Q: What does PBEsol+DMFT give for Hg incorporated on the Al sublattice in tetragonal NiAl<sub>2</sub>O<sub>4</sub> in No. 141 (1/8 substitution)?
A: The largest screened d-shell local moment in the paramagnetic phase is 1.906 Bohr magnetons and the largest equal-time local magnetic moment of any d shell is 1.933 Bohr magnetons.

Q: What does PBEsol+DMFT give for the (101) tetragonal FeIn<sub>2</sub>Se<sub>4</sub> surface in No. 121 (t<sub>film</sub> = 5.1 Å)?
A: The largest screened d-shell local moment in the paramagnetic phase is 3.814 Bohr magnetons and the largest equal-time local magnetic moment of any d shell is 3.856 Bohr magnetons.

Q: What does PBEsol+DMFT give for orthorhombic ScFeCo<sub>2</sub>Sb<sub>2</sub> in No. 31?
A: The largest screened d-shell local moment in the paramagnetic phase is 2.472 Bohr magnetons and the largest equal-time local magnetic moment of any d shell is 2.712 Bohr magnetons.

Task: estimate the PBEsol+DMFT result for monoclinic BaCuCrTe<sub>3</sub> in No. 11.
Answer: largest screened d-shell local moment in the paramagnetic phase 3.441 Bohr magnetons and largest equal-time local magnetic moment of any d shell 3.628 Bohr magnetons

Task: estimate the PBEsol+DMFT result for F substituting for P in MoP in P-6m2 (12.5% F).
Answer: largest screened d-shell local moment in the paramagnetic phase 0.108 Bohr magnetons and largest equal-time local magnetic moment of any d shell 1.756 Bohr magnetons

Task: estimate the PBEsol+DMFT result for a neutral Ge vacancy in WCoGe2Si2 in P4/mmm (24-atom cell).
Answer: largest screened d-shell local moment in the paramagnetic phase 0.147 Bohr magnetons and largest equal-time local magnetic moment of any d shell 1.371 Bohr magnetons

Task: estimate the PBEsol+DMFT result for the (100) tetragonal GdFe<sub>2</sub>B<sub>2</sub> surface in No. 139 (t<sub>film</sub> = 5.4 Å).
Answer: largest screened d-shell local moment in the paramagnetic phase 1.193 Bohr magnetons, largest equal-time local magnetic moment of any d shell 2.022 Bohr magnetons and effective mass enhancement 2.275

Task: estimate the PBEsol+DMFT result for the (001) cubic BaNiSb surface in No. 198 (t<sub>film</sub> = 6.8 Å).
Answer: largest screened d-shell local moment in the paramagnetic phase 0.133 Bohr magnetons and largest equal-time local magnetic moment of any d shell 0.938 Bohr magnetons

Task: estimate the PBEsol+DMFT result for monoclinic FeRh<sub>4</sub>Ni in No. 6.
Answer: largest screened d-shell local moment in the paramagnetic phase 2.501 Bohr magnetons and largest equal-time local magnetic moment of any d shell 2.796 Bohr magnetons

Task: estimate the PBEsol+DMFT result for the (001) tetragonal CoPd<sub>2</sub> surface in No. 139 (t<sub>film</sub> = 11.1 Å).
Answer: largest screened d-shell local moment in the paramagnetic phase 1.888 Bohr magnetons and largest equal-time local magnetic moment of any d shell 1.997 Bohr magnetons

Task: estimate the PBEsol+DMFT result for orthorhombic PdInPb in No. 46.
Answer: largest screened d-shell local moment in the paramagnetic phase 0.016 Bohr magnetons, largest equal-time local magnetic moment of any d shell 0.684 Bohr magnetons and effective mass enhancement 1.007

Q: What does PBEsol+DMFT give for zinc-blende MnTe?
A: The largest screened d-shell local moment in the paramagnetic phase is 4.825 Bohr magnetons and the largest equal-time local magnetic moment of any d shell is 4.843 Bohr magnetons.

Task: estimate the PBEsol+DMFT result for the (110) tetragonal Cr<sub>3</sub>Ru surface in No. 123 (t<sub>film</sub> = 6.0 Å).
Answer: largest screened d-shell local moment in the paramagnetic phase 3.949 Bohr magnetons and largest equal-time local magnetic moment of any d shell 4.116 Bohr magnetons

Q: What does PBEsol+DMFT give for FeNi5P in P4/mmm?
A: The largest screened d-shell local moment in the paramagnetic phase is 2.711 Bohr magnetons and the largest equal-time local magnetic moment of any d shell is 2.877 Bohr magnetons.

Task: estimate the PBEsol+DMFT result for S incorporated on the Si sublattice in C40 CrSi<sub>2</sub> (1/18 substitution).
Answer: largest screened d-shell local moment in the paramagnetic phase 0.258 Bohr magnetons and largest equal-time local magnetic moment of any d shell 1.866 Bohr magnetons

Q: What does PBEsol+DMFT give for the (110) surface of Fe2Co in I4/mmm (4.0 Å film)?
A: The largest screened d-shell local moment in the paramagnetic phase is 2.531 Bohr magnetons and the largest equal-time local magnetic moment of any d shell is 2.759 Bohr magnetons.